## V4CN3 (#10)
MACE-MPA-0 (machine-learned potential) results
G_VRH: 138.8 GPa
VRH-averaged elastic modulus E: 361.6 GPa
ν (Hill average): 0.303
longitudinal sound speed in the polycrystalline material: 8.923 km/s
S-wave velocity of the polycrystalline material: 4.742 km/s
θ_D^el: 767.9 K

## Hg5S2SeTe2 (R3m)
PET-OMat-S (machine-learned potential) results
G_VRH: 14.19 GPa
VRH-averaged elastic modulus E: 38.01 GPa
single-crystal elastic constant C11: 57.91 GPa
single-crystal elastic constant C12: 31.47 GPa
single-crystal elastic constant C13: 26.59 GPa
single-crystal elastic constant C33: 69.52 GPa

## Cu4SnGeS6 (Cm)
DFT-PBEsol results
G_VRH: 31.69 GPa
VRH-averaged elastic modulus E: 84.21 GPa
Γ-point frequency of the computational cell's topmost phonon branch: 368.6 cm^-1
mixing energy relative to Cu2GeS3 and Cu2SnS3 in the Imm2 structure: 3.175 meV per atom
ν (Hill average): 0.329
longitudinal sound speed in the polycrystalline material: 5.132 km/s

## Ta2MoNi (#123)
EAM (force field) results
G_VRH: 66.78 GPa
VRH-averaged elastic modulus E: 177.9 GPa
single-crystal elastic constant C11: 229.4 GPa
single-crystal elastic constant C12: 150.9 GPa
single-crystal elastic constant C13: 145.0 GPa
single-crystal elastic constant C33: 245.7 GPa

## TaNi2Cu (#139)
MACE-MPA-0 (machine-learned potential) results
G_VRH: 89.49 GPa
VRH-averaged elastic modulus E: 233.8 GPa
single-crystal elastic constant C11: 266.3 GPa
single-crystal elastic constant C12: 150.5 GPa
single-crystal elastic constant C13: 172.7 GPa
single-crystal elastic constant C33: 293.7 GPa

## VFePtPd (#119)
PET-OMat-S (machine-learned potential) results
G_VRH: 74.61 GPa
VRH-averaged elastic modulus E: 191.3 GPa
single-crystal elastic constant C11: 204.3 GPa
single-crystal elastic constant C12: 144.0 GPa
single-crystal elastic constant C13: 105.0 GPa
single-crystal elastic constant C33: 203.0 GPa

## BaSrCa4P4 (C2/m)
PBE0 results
G_VRH: 24.76 GPa
VRH-averaged elastic modulus E: 62.30 GPa
Γ-point frequency of the computational cell's topmost phonon branch: 271.1 cm^-1
mixing energy relative to BaCa2P2 and SrCa2P2 in the P-3m1 structure: 5.626 meV per atom
ν (Hill average): 0.258
longitudinal sound speed in the polycrystalline material: 5.169 km/s

## nickel disilicide (#225)
PET-OMAD-S (machine-learned potential) results
G_VRH: 49.39 GPa
VRH-averaged elastic modulus E: 134.0 GPa
single-crystal elastic constant C11: 215.9 GPa
single-crystal elastic constant C12: 125.4 GPa
single-crystal elastic constant C44: 52.35 GPa
ν (Hill average): 0.356

## Se4I4Br3Cl (#1)
rVV10 results
G_VRH: 4.30 GPa
VRH-averaged elastic modulus E: 11.58 GPa
Γ-point frequency of the computational cell's topmost phonon branch: 238.1 cm^-1
mixing energy relative to SeICl and SeIBr in the P1 structure: 1.499 meV per atom
ν (Hill average): 0.346

## Cd2Si2PSb3 (#5)
SG4 results
G_VRH: 25.10 GPa
VRH-averaged elastic modulus E: 65.85 GPa
Γ-point frequency of the computational cell's topmost phonon branch: 440.3 cm^-1
ν (Hill average): 0.312
longitudinal sound speed in the polycrystalline material: 4.207 km/s
S-wave velocity of the polycrystalline material: 2.201 km/s

## Li6As2O6SeS (#146)
MACE-MPA-0 (machine-learned potential) results
remark: doubtful: it relaxed to a cell whose proportions differ from the given one's by over 8%
G_VRH: 13.84 GPa
VRH-averaged elastic modulus E: 35.56 GPa
single-crystal elastic constant C11: 54.78 GPa
single-crystal elastic constant C12: 21.38 GPa
single-crystal elastic constant C13: 14.84 GPa
single-crystal elastic constant C33: 40.43 GPa

## CdHg3TeSe3 (#8)
Stillinger-Weber (force field) results
G_VRH: 19.73 GPa
VRH-averaged elastic modulus E: 52.24 GPa
Γ-point frequency of the computational cell's topmost phonon branch: 230.4 cm^-1
mixing energy relative to CdHg3Se4 and CdHg3Te4 in the I-42m structure: 5.857 meV per atom
ν (Hill average): 0.324
longitudinal sound speed in the polycrystalline material: 3.153 km/s

## Zr2MgIn (#139)
MACE-MPA-0 (machine-learned potential) results
G_VRH: 42.78 GPa
VRH-averaged elastic modulus E: 109.8 GPa
single-crystal elastic constant C11: 126.7 GPa
single-crystal elastic constant C12: 70.47 GPa
single-crystal elastic constant C13: 69.17 GPa
single-crystal elastic constant C33: 97.87 GPa

## Na2PbBr4 (Cmmm)
MACE-MPA-0 (machine-learned potential) results
G_VRH: 6.30 GPa
VRH-averaged elastic modulus E: 16.04 GPa
ν (Hill average): 0.272
longitudinal sound speed in the polycrystalline material: 2.236 km/s
S-wave velocity of the polycrystalline material: 1.251 km/s
θ_D^el: 128.3 K

## Hf2CS (#160)
SevenNet-l3i5 (machine-learned potential) results
G_VRH: 85.24 GPa
VRH-averaged elastic modulus E: 221.2 GPa
total energy with respect to the P63/mmc structure: 51.45 meV per atom
ν (Hill average): 0.297
longitudinal sound speed in the polycrystalline material: 5.180 km/s
S-wave velocity of the polycrystalline material: 2.781 km/s

## cesium hexafluorotantalate (#225)
DFT-PBEsol results
G_VRH: 3.70 GPa
VRH-averaged elastic modulus E: 10.08 GPa
single-crystal elastic constant C11: 31.88 GPa
single-crystal elastic constant C12: 2.47 GPa
single-crystal elastic constant C44: 0.68 GPa